{"formula": "Ni at the (221)[1-10] Σ9 STGB of bcc Mo", "case": "taking the place of molybdenum atoms, 3.36 solute atoms per square nanometre", "xc": "r2SCAN", "shortest nickel-molybdenum distance [Å]": 2.36, "Bader charge on the nickel solute [e]": -0.72, "expansion normal to the boundary relative to the clean boundary [Å]": -0.22}